DFT results

formula, space group, case, method, remark, result
ZrN (zirconium mononitride), Fm-3m, "vacancy-mediated migration of silicon, replacing zirconium, with a zirconium-site vacancy as its partner", PBEsol on r2SCAN geometries, not checked against measurements; activation energies built on it missed their lab check, "barrier to long-range 3D migration 4.14 eV; peak energy of the highest impurity–vacancy exchange step, measured from the most strongly bound impurity–vacancy pair 1.30 eV"
polar Pca2_1 Hf0.5Zr0.5O2(001) slab between the (110) faces of two tungsten electrodes shorted together, -, "8 cation planes thick, ordered alloy, bcc W strained to fit the film, single domain, polarization counted from cubic fluorite, with Si in place of all the outermost cations at its top interface, polarized away from the top interface, at the interface that the polarization points toward", r2SCAN+rVV10, not checked against measurements; an interface reacted, "number of contacts per unit area between film O and electrode W atoms 8.8 per nm²; minimum distance between O in the film and W in the electrode 2.02 Å; avg. contact length, film O to electrode W 2.09 Å; number of contacts per unit area between film Zr and electrode W atoms 15.1 per nm²; minimum distance between Zr in the film and W in the electrode 2.82 Å; avg. contact length, film Zr to electrode W 3.26 Å"